We ran GGA-PBEsol on polar orthorhombic (space group No. 29) HfO2 co-substituted with Gd (12.5% of cation sites) and Ti (6.25% of cation sites) plus compensating O-site vacancies (3.12% of O sites) (cell and ions relaxed to zero stress, single Hf26Gd4Ti2O62 SQS cell, single-domain state, 1 along the long axis, 3 along P measured from the fluorite phase) (remark: not checked against measurements; the polar phase is strongly distorted) and found that its elastic constant C44 is 74 GPa, its elastic constant C55 is 66 GPa and its elastic constant C66 is 87 GPa.

We ran GGA-PBEsol on La- and Ta-codoped o-HfO2 (Pca2₁), La at 6.25% and Ta at 6.25% of the cation sublattice (one Hf28La2Ta2O64 quasi-random supercell as a single-domain (001) film, equibiaxial strain of 0%, Voigt axes set with 1 on the long axis and 3 on the polarization vector counted from the fluorite structure) (remark: not checked against measurements) and found that its elastic constant C44 is 86 GPa, its elastic constant C55 is 83 GPa and its elastic constant C66 is 122 GPa.

When polar orthorhombic (Pca21) ZrO2 with Cd on 9.38% of the cation sites and compensating vacancies on 4.69% of the O sites (stress-free, one quasi-random Zr29Cd3O61 cell, single domain, axis 1 the long one and 3 along the polarization as counted from fluorite) is calculated with r2SCAN+rVV10 (remark: not checked against measurements; the polar phase is strongly distorted), the elastic constant C44 is 61 GPa, the elastic constant C55 is 52 GPa and the elastic constant C66 is 68 GPa.

When polar orthorhombic (Pca21) ZrO2 with La on 12.5% of the cation sites, Si on 6.25% of the cation sites and compensating vacancies on 3.12% of the O sites (stress-free, one quasi-random Zr26La4Si2O62 cell, single domain, axis 1 the long one and 3 along the polarization as counted from fluorite) is calculated with r2SCAN+rVV10 (remark: not checked against measurements; the polar phase is strongly distorted), the elastic constant C44 is 60 GPa, the elastic constant C55 is 49 GPa and the elastic constant C66 is 74 GPa.